Computed values

r²SCAN+rVV10 predicts that Sr4RhI3 (P2/c) has a Vzz(Rh) of -9.54 ×10²¹ V/m² and an asymmetry parameter η of the Rh EFG tensor of 0.03. r2SCAN gives Ni3Sb2Se2 (C2/m) a density of states at the Fermi level of 0.32 per eV per atom. r2SCAN predicts that Y3PdIn3Ge2 (P-62m) has a L* of 76, a CIELAB a* of 2, a colour coordinate b* of -6 and a CIELAB chroma C* of 6. r2SCAN predicts that BaMgRh (P4/nmm) has a plasma energy ħω_p of 3.61 eV, a root mean square (RMS) electron velocity on the Fermi surface of 4.91 ×10⁵ m/s, an electrical resistivity times electron MFP of 20.1 ×10⁻¹⁶ Ω m², a lowest plasma frequency ωp of 2.34 eV, a maximum plasma energy ħω_p of 4.10 eV and a ρλ along the most favorable axis of 16.4 ×10⁻¹⁶ Ω m².